Relaxed structures from a DFT study of the ligand transfer F* + GeCl4 → Cl* + GeFCl3, which hands Cl to the added Al atom (originally bonded to 5 F) on α-AlF3(01-12) with one added AlF3 unit

They can include metastable forms and reference structures, such as a clean host or a free molecule. Learned potentials proposed many of the starting structures, and made any amorphous part.

A slab (Al49Cl4F147Ge), relaxed in r2SCAN+rVV10 with the first 56 atoms held:
201
Lattice="13.872 0 0 0.5614 13.8607 0 0 0 27.5" pbc="T T F"
F 6.68 0.451 6
F 13.616 0.451 6.001
F 3.353 3.916 6
F 10.285 3.914 6.001
F 6.958 7.379 6.001
F 13.898 7.383 6
F 3.633 10.847 6
F 10.57 10.849 6
F 1.965 0.369 7.363
F 8.901 0.369 7.363
F 3.991 1.794 7.396
F 10.927 1.794 7.397
F 5.574 3.834 7.363
F 12.509 3.834 7.362
F 0.663 5.26 7.395
F 7.6 5.259 7.396
F 2.246 7.3 7.363
F 9.181 7.299 7.362
F 4.272 8.725 7.396
F 11.207 8.725 7.395
F 5.854 10.765 7.363
F 12.791 10.765 7.363
F 0.944 12.19 7.396
F 7.88 12.19 7.396
Al 0.153 0.141 7.579
Al 7.089 0.141 7.579
Al 3.762 3.606 7.579
Al 10.697 3.606 7.58
Al 0.434 7.072 7.579
Al 7.37 7.071 7.579
Al 4.042 10.536 7.579
Al 10.978 10.537 7.579
Al 3.605 0.18 7.966
Al 10.541 0.18 7.967
Al 0.277 3.646 7.966
Al 7.214 3.645 7.967
Al 3.886 7.111 7.966
Al 10.822 7.111 7.965
Al 0.559 10.576 7.966
Al 7.494 10.576 7.966
F 6.93 1.913 8.076
F 13.866 1.913 8.076
F 2.002 3.298 8.083
F 8.938 3.297 8.086
F 3.603 5.378 8.076
F 10.539 5.378 8.075
F 5.611 6.763 8.085
F 12.546 6.763 8.082
F 7.211 8.843 8.075
F 14.147 8.843 8.077
F 2.283 10.227 8.084
F 9.219 10.228 8.083
F 3.883 12.308 8.076
F 10.819 12.308 8.077
F 5.891 13.693 8.084
F 12.827 13.693 8.084
F 11.081 3.339 9.419
F 0.81 6.808 9.424
F 7.748 6.801 9.419
F 4.417 10.264 9.42
F 11.361 10.266 9.418
F 1.097 13.732 9.419
F 4.121 3.355 9.456
F 8.016 13.747 9.453
F 3.295 0.616 9.607
F 10.234 0.607 9.614
F 6.905 4.054 9.618
F 13.851 4.076 9.615
F 3.571 7.524 9.618
F 10.508 7.536 9.613
F 7.174 10.998 9.612
F 14.117 11.004 9.615
F 5.464 0.59 10.928
F 12.404 0.605 10.873
F 0.672 2.019 10.877
F 7.615 2.003 10.927
F 2.134 4.066 10.934
F 9.07 4.063 10.862
F 4.27 5.478 10.93
F 11.211 5.484 10.881
F 5.733 7.529 10.872
F 12.671 7.534 10.876
F 7.88 8.94 10.864
F 0.946 8.953 10.881
F 2.408 10.999 10.883
F 9.347 10.987 10.867
F 4.554 12.406 10.852
F 11.507 12.409 10.868
Al 0.277 0.281 11.131
Al 10.814 3.742 11.135
Al 0.55 7.212 11.141
Al 7.484 7.202 11.135
Al 4.161 10.671 11.134
Al 11.098 10.673 11.13
Al 7.221 0.268 11.207
Al 3.887 3.737 11.21
Al 3.743 0.274 11.318
Al 10.688 0.279 11.343
Al 10.957 7.211 11.348
Al 0.694 10.679 11.349
Al 7.632 10.666 11.34
Al 7.358 3.739 11.355
Al 0.414 3.751 11.351
Al 4.021 7.211 11.356
F 3.491 2.019 11.628
F 10.435 2.041 11.614
F 5.613 3.404 11.615
F 12.531 3.422 11.598
F 7.101 5.508 11.604
F 14.029 5.517 11.615
F 2.263 6.898 11.618
F 9.204 6.889 11.61
F 3.766 8.981 11.611
F 10.711 8.976 11.611
F 5.874 10.348 11.61
F 12.815 10.354 11.614
F 7.385 12.417 11.621
F 14.317 12.444 11.616
F 2.553 13.807 11.596
F 9.512 13.791 11.616
F 13.879 0.749 12.879
F 10.513 4.208 12.874
F 7.179 7.676 12.869
F 14.108 7.686 12.877
F 10.788 11.143 12.862
F 3.858 11.157 12.879
F 6.946 0.676 12.959
F 3.621 4.146 12.958
F 4.643 13.784 13.04
F 11.13 0.01 13.05
F 0.756 3.474 13.07
F 7.794 3.502 13.057
F 11.348 6.941 13.068
F 4.417 6.975 13.069
F 1.085 10.406 13.072
F 8.019 10.355 13.054
F 9.109 0.662 14.324
F 4.243 2.066 14.331
F 5.755 4.121 14.337
F 8.172 12.491 14.327
F 11.224 2.156 14.429
F 12.651 4.124 14.438
F 0.929 5.626 14.421
F 7.896 5.627 14.409
F 2.389 7.602 14.417
F 9.335 7.593 14.413
F 4.55 9.088 14.41
F 11.495 9.081 14.393
F 6.004 11.049 14.425
F 12.943 11.041 14.426
F 1.221 12.546 14.385
Al 0.358 0.415 14.533
Al 10.909 3.894 14.527
Al 0.652 7.361 14.524
Al 7.59 7.354 14.518
Al 4.267 10.814 14.522
Al 11.199 10.814 14.506
F 2.128 0.61 14.585
Al 7.387 0.376 14.684
Al 4.03 3.854 14.688
Al 3.922 0.364 14.789
Al 10.816 0.406 14.872
Al 0.547 3.874 14.902
Al 7.48 3.873 14.886
Al 4.159 7.331 14.905
Al 11.095 7.341 14.904
Al 0.834 10.801 14.905
Al 7.787 10.794 14.872
F 2.307 3.523 15.031
F 5.654 0.059 15.066
F 12.613 0.078 15.106
F 0.222 2.056 15.128
F 7.166 2.095 15.066
F 9.295 3.562 15.112
F 10.78 5.546 15.129
F 3.82 5.572 15.088
F 5.966 7.031 15.095
F 12.896 7.04 15.101
F 0.522 9.01 15.142
F 7.458 9.003 15.129
F 2.64 10.511 15.099
F 9.582 10.472 15.09
F 11.061 12.465 15.091
F 4.142 12.474 15.182
F 4.381 3.446 16.432
F 7.817 0.015 16.458
F 10.518 0.782 16.475
F 3.735 0.877 16.513
F 0.276 4.261 16.498
F 7.193 4.306 16.471
F 3.886 7.774 16.487
F 10.81 7.776 16.486
F 7.511 11.226 16.466
F 0.568 11.255 16.485
Al 4.448 2.125 17.561
F 6.022 1.663 17.673
Cl 10.166 12.028 18.19
Ge 8.701 13.524 18.205
Cl 8.809 1.455 19.024
Cl 6.919 12.826 19.046
Cl 3.236 2.411 19.205
